Simulation summary

Q: What does GGA-PBEsol give for BiIn (space group P4/nmm) (biaxial ε_∥ = +4.5%, (100) plane) (remark: without LO-TO splitting)?
A: The top optical phonon is 118 cm-1.

Q: What does GGA-PBEsol give for AlH3 (space group R-3c) (at 10 GPa) (remark: without LO-TO splitting)?
A: The top optical phonon is 2004 cm-1.

Task: estimate the rVV10 result for C14H4S12 (space group P-1) (P = 6 GPa) (remark: without LO-TO splitting).
Answer: top optical phonon 3115 cm-1

Q: What does EAM (force field) give for Co2PtCu (space group Pmmm) (remark: without LO-TO splitting)?
A: The top optical phonon is 281 cm-1.